Task: estimate the RPBE//rev-vdW-DF2 result for the elementary step cyclo[CCHCH(O)CH2CH2CH]* → cyclo[CCCH2CH2CH(O)CH]* + H* on the W(110) surface.
Answer: activation barrier from the adsorbed reactant 0.35 eV

Q: What does PBE0-D3(BJ)/SMD//B3LYP-D4 with no outer waters give for the aqueous conversion of [Si(H2SiO4)(H3SiO4)(OH)2]⁻ (tetrahedral, singlet, ligand bound by 2 O, protonated at O ×5) to [SiO(H3SiO4)2(OH)]⁻ (tetrahedral, singlet, ligand bound by 2 O, protonated at O ×6) (balanced by liquid water; ligand, in any protonation state: silicate) (remark: not checked against measurements)?
A: The standard Gibbs energy change at 25 °C is 13.6 kJ/mol.